Computed values

Task: estimate the PET-OMAD-S (machine-learned potential) result for a v_{Sb}[0] center (site 1 of 2) in Sb₄Se₃Te₃ (space group P1̄) (30-atom simulation cell, with respect to the elemental phases) (remark: doubtful: it includes the strain energy of another functional's geometry).
Answer: E_form 1.2 eV